Calculated properties

With HSE12s, we obtain for Mo₆RuAl (Pm3̄, No. 200) (remark: doubtful: the average over energy may be far from the value at the Fermi level itself, and can even change the other way) a density of states within about 0.2 eV of the Fermi level of 0.974 states/eV per atom. Calculations on CSi₃ (P2/m, No. 10) with PBEsol yield a volume of 14.7 Å³/atom. Calculations on SrAuAg (P1̄, No. 2) with r2SCAN yield a volume of 25.0 Å³/atom. With TASK, we obtain for yttrium fluoroselenide (P4/nmm, No. 129) an electron effective mass of 1.44 m_e. Calculations on AgHgPTe₄ (Pc, No. 7) with PBEsol (remark: doubtful: the gap is so narrow that the bands may be inverted) yield an electron effective mass of 0.05 m_e. Calculations on LiNaMoO4 (I-4) with r2SCAN yield a volume of 16.0 Å³/atom. Calculations on TiSi₄C₅ (I4̄, No. 82) (+3.6% (001) biaxial strain, out-of-plane dimension fixed) with r2SCANh yield a calculated smallest direct gap of 2.916 eV. With PBEsol, we obtain for La₂H₂Te₂SeS (Pm, No. 6) a calculated band gap of 1.82 eV. Calculations on Fr₄Ag₃AuS₄ (C2/m, No. 12) with r2SCAN yield a hole mass (harmonic mean over directions) of 1.111 m_e, a highest zone-centre vibration of the computed cell of 323.8 cm⁻¹ and an energy of mixing from FrAgS and FrAuS in the Cmcm structure of -0.954 meV/atom. With PBEsol, we obtain for Zr2Mo (P-3m1) a formation energy of 0.06 eV/atom. With PBEsol, we obtain for Mn₂Co₃Al (Cmmm, No. 65) ((100)-plane biaxial strain: +2.25%) a density of states within about 0.2 eV of the Fermi level of 0.463 states/eV per atom, a spin polarisation near the Fermi level of 83.88 %, a largest spin moment on one atom of 2.674 μB, an energy relative to the unstrained cell of 14.57 meV/atom and a mean in-plane stress, positive in tension of 8.878 GPa. With r2SCAN, we obtain for BaZnGa₂Al (I4̄m2, No. 119) a volume of 22.1 Å³/atom. With r2SCANh, we obtain for FrOsF₆ (R3̄m, No. 166) ((101̄0)-plane biaxial strain: -2%) a volume of 19.1 Å³/atom. With r2SCAN0, we obtain for AgZn₂GaTe₄ (I4̄2m, No. 121) a calculated smallest direct gap of 2.636 eV. With HSE06, we obtain for NbNi₄ (I4/m, No. 87) (remark: without LO-TO splitting) a highest zone-center phonon of 241 cm-1. With r2SCAN, we obtain for W₂Co (Cmmm, No. 65) a density of states within about 0.2 eV of the Fermi level of 0.874 states/eV per atom.